DFT results

formula; symmetry; functional; reflectivity (450 nm) [%]; reflectivity (550 nm) [%]; reflectivity (633 nm) [%]; reflectivity (650 nm) [%]
Ni5SnTe2 (nickel tin telluride); #139; r2SCAN+rVV10; 52; 60; 64; 65